Computed values

Sr6MgCu22 intermetallic (No. 225) was studied in DFT (r2SCAN) (remark: the magnetic order is undecided), where its net moment equals 0.03 μB/atom.